First-principles data

At the r2SCAN+rVV10 level, Sc5Te2 [Cmcm, No. 63] (face: (0 1 0), rich: Sc) shows a surface energy of the lowest termination of (010) at the Sc-rich limit of 0.56 J/m² and a work function of the lowest termination of (010) at the Sc-rich limit of 3.71 eV.